Simulation summary

crystal & symmetry & theory & remark & magnetization M [Bohr magnetons per atom] \\
\hline
beta-LiRhO$_{2}$ & - & r2SCAN+rVV10 & - & 0.0 \\
LaRhIn$_{2}$ & #63 & r2SCAN & - & 0.0 \\
KFeO2 & Immm & r2SCAN+U & - & 0.0 \\
Sr$_{3}$CrRh$_{2}$O$_{9}$ & #123 & r2SCAN & the magnetic order is undecided & 0.0 \\